DFT results

With MACE-MPA-0 (machine-learned potential), we obtain for tetragonal Cr5VTa4 in P4/mmm, #123 a formation energy of 0.0 eV/atom.
Calculations on trigonal InNiAu2Co in P3m1, #156 with MACE-MPA-0 (machine-learned potential) yield a volume of 18 Å³/atom.
In experiments on CuGaS2 (I-42d), the density is 4.35 g/cm³ (gallite, calculated from X-ray cell) and a = 5.36, c = 10.49 Å (chalcopyrite, 298 K). Calculations on chalcopyrite CuGaS2 in I-42d with PBEsol yield a density of 4.407 g/cm³, a mean distance to the nearest neighbour of 2.285 Å, a lattice constant a of 5.310 Å, a lattice constant c of 10.55 Å and a mean distance from the S site to its 4 nearest neighbours of 2.294 Å.
Calculations on tetragonal Al2CuRh in P4/mmm, #123 with BEEF-vdW (remark: without LO-TO splitting) yield a highest zone-center phonon of 349 cm-1.